Calculated properties

formula & symmetry & system & functional & remark & result \\
\hline
tetragonal gamma-LiAlO$_{2}$ & - & (0 0 1) surface plane, slab thickness = 4.7 Å & HSE06@PBE & - & IP 7.4 eV \\
AgI-IV & - & 2D sheet, 1-layer & HSE06 & - & IP 6.4 eV \\
LiFe$_{2}$ZnAs$_{2}$ & Pmma & (1 1 0) surface plane, slab thickness = 5.8 Å & vdW-DF & doubtful & calculated bandgap 0.0 eV \\
HfZr$_{5}$Au$_{2}$Ag & Fmm2 & (1 0 0) surface plane, slab thickness = 6.9 Å & r²SCAN & - & density of states within about 0.2 eV of the Fermi energy 1.329 states/eV per atom \\
MgZn$_{3}$O$_{4}$ & P3m1 & (11$\bar{2}$0) surface plane, slab thickness = 6.5 Å & PBE & - & electron affinity (EA) 4.1 eV \\
Cd4ZnSe5 & I-4m2 & - & PBEsol & - & B$_{0}$ 54 GPa \\
HfSn$_{3}$O$_{8}$ & C222 & tin-site silicon (site 2 of 2), 1 out of 12 & r²SCAN & - & substitution energy -1.7 eV \\
RuAl$_{2}$ & P$\bar{3}$m1 & (10$\bar{1}$0) surface plane, slab thickness = 4.9 Å & PET-OMat-S (machine-learned potential) & - & surface formation energy 1.5 J/m² \\
LaZrBr$_{2}$ & R3m & 2D sheet, 2-layer-thick film & PBE+D3(BJ) & - & average nearest-neighbor distance ⟨d$_{NN}$⟩ 2.915 angstrom; height difference Δz between the highest and lowest atoms 16.51 angstrom; average layer-to-layer distance 9.809 angstrom \\
In$_{2}$AlAs$_{3}$ & P3m1 & - & MACE-MPA-0 (machine-learned potential) & - & volume 27 A^3/atom \\
AuCu2Al & Pmmm & - & MACE-MPA-0 (machine-learned potential) & - & volume 14 A^3/atom \\
WAlBi & I4mm & - & PBE & - & volume 19 A^3/atom \\
AlCu & R-3m & (10-11) surface, 4.8 Å film & MACE-MPA-0 (machine-learned potential) & - & surface formation energy 0.9 J/m² \\
InHF2 & P4/mmm & neutral H interstitial, 32-atom cell & PBE & doubtful & largest single-site spin moment (m$_{max}$) 0.844 Bohr magnetons \\
MgZn$_{5}$O$_{6}$ & Cm & neutral zinc vacancy (site 2 of 5), 36-site supercell & PBE & doubtful: the moment doesn't fit the electron count, so bands are partly filled on this k-mesh & total magnetization of the cell 1.859 Bohr magnetons; largest single-site spin moment (m$_{max}$) 0.232 Bohr magnetons \\
SrSi2 & P-3m1 & As substituting for Si, 1 in 18 & PET-OMAD-S (machine-learned potential) & - & substitution energy 0.1 eV \\